{"compound": "amorphous 1:1:4 indium-gallium-zinc oxide", "system": "Ga atom (bonded to 5 O; 3.39 Å from the defect) at an O vacancy (charge 0; the missing O was bonded to 1 Ga and 3 Zn; nearest metals Zn at 1.5 Å, Ga at 1.6 Å, Zn at 2.2 Å, Zn at 2.6 Å and Zn at 2.8 Å)", "method": "HSE06 on r2SCAN geometries", "remark": "such values missed their lab check; a learned potential made the glass; includes a lasting rearrangement of the glass", "⁷¹Ga quadrupole coupling constant (C_Q) [MHz]": -20.4}
{"compound": "gas-phase dissociation BCl3(PMe3)⁻ (in loosely held pieces) → BCl2(PMe3) + Cl⁻", "method": "ωB97M-V//ωB97X-D3(BJ)", "remark": "not checked against measurements; the ion is at best metastable; a dipole-bound anion wouldn't show in this basis", "dissociation energy at 0 K [eV]": 0.58}
{"compound": "gaseous FeI2(CO)", "system": "name: carbonyldiiodoiron", "method": "binary-encounter-Bethe (BEB) theory on Hartree-Fock orbitals with an ωB97M-V threshold", "remark": "not checked against measurements; its ionization threshold is unsure; Hartree-Fock's electronic state may differ from DFT's", "Maxwellian electron-impact ionization rate coefficient at Te = 2 eV [m³/s]": 8.5e-16, "Maxwellian electron-impact ionization rate coefficient at Te = 3 eV [m³/s]": 6e-15, "Maxwellian electron-impact ionization rate coefficient at Te = 5 eV [m³/s]": 3.2e-14, "Maxwellian electron-impact ionization rate coefficient at Te = 10 eV [m³/s]": 1.4e-13}
{"compound": "an isolated pair of neutral Y atoms", "system": "lowest electronic state found, relative to the separate atoms", "method": "scalar-relativistic ωB97M-V", "remark": "not checked against measurements", "interaction energy ΔE_int at 2.2 Å [eV]": 0.704, "interaction energy ΔE_int at 2.4 Å [eV]": 0.093, "interaction energy ΔE_int at 2.6 Å [eV]": -0.378}
{"compound": "a Si vacancy near the interface of HfO2/SiO2 on Si0.75Ge0.25(001) strained to Si", "system": "1.7 Å into the Si0.75Ge0.25 from interface 1, the upper (001) face of Si0.75Ge0.25 against SiO2, at a site bonded to 1 Ge + 3 Si, Fermi level at the VBM of Si0.75Ge0.25, against Si", "method": "r²SCAN", "remark": "one site in one model; not checked against measurements", "formation energy of the +1 charge state [eV]": 3.66}
{"compound": "gaseous Hf(MeCp)2", "system": "name: bis(methylcyclopentadienyl)hafnium", "method": "ωB97M-V without VV10//ωB97X-D3(BJ)", "remark": "not checked against measurements; a ground state's spin is unsure", "mean static electronic polarizability volume α′ [Å³]": 27.5}
{"compound": "adlayer of atomic Mo on Mo/N-terminated β-Mo2N(001)", "system": "slab cell with a surface area of 1.08 nm²", "method": "rev-vdW-DF2", "remark": "lies above a mixture of thinner and denser layers in rev-vdW-DF2", "φ (coverage 16.7 nm⁻²) [eV]": 3.38, "average net Bader charge on each adsorbate at 16.7 nm^-2 [e]": 0.09}
{"compound": "monolayer GaSe on a polar monolayer of α-In2Se3-type Ga2Se3", "system": "1×1 on 1×1 cells, the polar layer strained to fit, as the polar layer's dipole switches from away from GaSe to toward it", "method": "HSE06-D3(BJ) on r2SCAN+rVV10 geometries", "remark": "not checked against measurements", "total-energy change per area, ΔE_tot/A [meV Å⁻²]": 1.11, "change in the electrostatic potential step ΔV (vacuum above minus vacuum below) [V]": 2.643}
{"compound": "gas-phase reaction HfH4 + HF → HfH3F + H2", "method": "CCSD(T)//PBE0-D3(BJ)", "298 K reaction enthalpy [kJ mol⁻¹]": -253.3}
{"compound": "BPt2", "space_group": "P63/mmc", "method": "rev-vdW-DF2", "volume per atom [Å^3/atom]": 12.9}
{"compound": "monoclinic (P21/c) Hf0.5Zr0.5O2 with Lu on 6.25% of the cation sites and compensating vacancies on 1.56% of the O sites", "system": "stress-free, one quasi-random Hf15Zr15Lu2O63 cell", "method": "r2SCAN+rVV10", "remark": "not checked against measurements", "one third of the trace of the optical dielectric tensor": 4.67}
{"compound": "diffusion of the interstitial H in bulk diamond-cubic Si", "system": "charge state +1", "method": "DD-PBE0", "remark": "not checked against measurements; no finite-size charge correction", "migration energy [eV]": 0.46}
{"compound": "oxygen-deficient Ga-doped rutile TiO2 (2 Ti-site Ga and 1 O vacancy in 8 f.u.)", "system": "lowest-energy config. found, fully strained (101) epi film on IrO2, SG P1, ideal rutile a, b, c axes", "method": "LDA", "remark": "not checked against measurements; for one orientation of the dopants; undoped rutile TiO2 comes out much too soft; includes local shifts around the defects", "site-averaged Ti polar displacement δa [Å]": 0.053, "average polar shift of Ti in the b direction [Å]": 0.057, "c component of the average Ti polar displacement [Å]": 0.068, "point-charge polarization with formal ionic charges [μC/cm2]": 11.4}
{"compound": "sinoite (N2OSi2)", "system": "C–vacancy defect pair (C(N)–V(O)), charge 0, spin 1/2, about C1 symmetry, nucleus: Si with 2 N at 1.76 to 1.77 Å and 1 C at 1.84 Å, 1.84 Å from the atom with the most spin", "method": "r2SCAN on HSE06 geometries", "remark": "the isotropic part lacks core polarization", "²⁹Si a_iso [MHz]": 37.8, "anisotropic ²⁹Si hyperfine constant b (A∥ = a + 2b) [MHz]": 1.16}
{"compound": "wurtzite-structure Al0.67Sc0.33N with 2.08% of its cation sites occupied by Y", "system": "stress-free, one Al31Sc16YN48 SQS, homogeneous ferroelectric reversal along the path through the layered-hexagonal nonpolar reference", "method": "r²SCAN", "remark": "the same calculation in r2SCAN+rVV10 missed its lab check; real films switch at far lower fields", "Ec (intrinsic, max. path slope, forward) [MV/cm]": 13.5, "Ec (intrinsic, max. path slope, backward) [MV/cm]": 13.9}
{"compound": "amorphous SiO2 with 4.1 OH per nm²", "system": "reaction O-H* + Ru(dmpd)2 → O-Ru(dmpd)* + Hdmpd (Ru(dmpd)2 = bis(2,4-dimethylpentadienyl)ruthenium) at a full inhibitor layer of acetic acid (bound by AcOH + OH* → C2H3O2* + H2O; 3.4 per nm²), 1.45 nm² cell, gas at 10 Pa", "method": "transition-state theory on HSE06-D3(BJ)//r2SCAN+rVV10", "remark": "not checked against measurements; from a constrained structure, not a true saddle; one patch of a glass that a learned potential made; the slab has a lower form; with estimated vibrations", "Arrhenius activation energy of the reaction from the adsorbed state at 250 °C [eV]": 1.81, "log10 of the rate constant from the adsorbed state in s⁻¹ at 250 °C": -3.9, "lg(k_rev/s⁻¹), T = 250 °C": 7.1, "log10 of the reaction probability per impingement at T = 250 °C": -16.1}